| crystal | system | functional | remark | result |
|---|---|---|---|---|
| β-Si3N4(0001) termination carrying 6.0 NH2 + 6.0 NH per nm² | O atom (bonded to C; accepting an H bond from N, accepting an H bond from O) of intact adsorbed hexafluoroacetylacetone (enol), at a coverage of 0.67/nm² | HSE06 ΔSCF on r2SCAN+rVV10 geometries | not checked against measurements; at best metastable, as a reacted form is lower | core-level O 1s binding-energy shift (relative to O bonded to C in gaseous Hhfac) -4.51 eV |
| hydroxylated m-ZrO2(-111) surface (4.5 bridging OH/nm²) | reaction O-H* + MoCl5 → O-MoCl4* + HCl at a full inhibitor layer of (dimethylamino)trimethylsilane (bound by SiMe3(NMe2) + H* → SiC3H9* + C2H7N; 3.0 per nm²), less one molecule per cell,, 1.33 nm² periodic slab, gas held at 10 Pa | transition-state theory on rev-vdW-DF2//r2SCAN+rVV10 | not checked against measurements; from a constrained structure, not a true saddle; with estimated vibrations | log10 of the net rate per site in s⁻¹, ignoring competing reactions (250 °C) 4.1; log10 of the net rate per site in s⁻¹, ignoring competing reactions (400 °C) 4.1; log10 of the net rate per site in s⁻¹, ignoring competing reactions (550 °C) 4.0 |
| gaseous NiCl(NH2) | name: amidochloronickel | binary-encounter-Bethe (BEB) theory on Hartree-Fock orbitals with an ωB97M-V threshold | not checked against measurements; its ionization threshold is unsure; Hartree-Fock's electronic state may differ from DFT's | electron-impact ionization rate coefficient (Maxwellian electrons, kT = 2 eV) 2.1e-16 m³/s; electron-impact ionization rate coefficient (Maxwellian electrons, kT = 3 eV) 1.8e-15 m³/s; electron-impact ionization rate coefficient (Maxwellian electrons, kT = 5 eV) 1.1e-14 m³/s; electron-impact ionization rate coefficient (Maxwellian electrons, kT = 10 eV) 5.9e-14 m³/s |
| an adlayer of SiH3 on Si-terminated tetragonal MoSi2(112) | 1.24 nm² cell | optB88-vdW//rev-vdW-DF2 | not checked against measurements | mean formation energy per adsorbate (7.3 per nm², against SiH4(g) and H2(g)) -0.41 eV; mean formation energy per adsorbate (9.7 per nm², against SiH4(g) and H2(g)) -0.12 eV |
| amorphous Ga-Zn oxide (Ga:Zn = 1:5) | Zn atom (bonded to 3 O and 1 H; to 4 O without the defect; 2.12 Å from the defect) at an O vacancy holding one H (charge +1; as H on metal; the missing O was bonded to 1 Ga and 3 Zn; nearest metals Zn at 1.5 Å, Zn at 2.1 Å, Zn at 2.1 Å, Ga at 2.4 Å and Zn at 3.4 Å) | HSE06 on r2SCAN geometries | such values missed their lab check; a learned potential made the glass | quadrupole coupling C_Q of ⁶⁷Zn 41.7 MHz |
| gaseous CoF | name: cobalt monofluoride | ωB97M-V//ωB97X-D3(BJ) | not checked against measurements; a ground state's spin is unsure; spin-contaminated | vertical ionization energy 8.77 eV; adiabatic ionization energy 8.71 eV; vertical electron affinity 1.35 eV; adiabatic electron affinity 1.41 eV |
| amorphous In-Ga-Zn oxide (In:Ga:Zn = 1:1:4) | O atom (bonded to 4 Zn; 3.23 Å from the defect) at interstitial H (charge -1; as H on metal; nearest metals Zn at 1.7 Å, In at 2.0 Å, Zn at 2.4 Å, Zn at 3.1 Å and Ga at 3.3 Å) | r2SCAN meta-GGA | such values missed their lab check; a learned potential made the glass; usually not the lowest form at this charge | quadrupole coupling C_Q of ¹⁷O 1.99 MHz; field-gradient asymmetry η 0.62 |
| MeSO3H adsorbed on bare Mo(110) | associative (non-dissociative) adsorption at 0.89 nm⁻² | vdW-DF2 | the same calculation in r2SCAN+rVV10 missed its lab check; at best metastable, as a reacted form is lower in r2SCAN+rVV10 | adsorption energy (negative if bound) -0.64 eV |